Computed values

Ti2ZrNi4Sb4 (I-42m, #121)
functional: HSE06
calculated smallest direct gap: 1.377 eV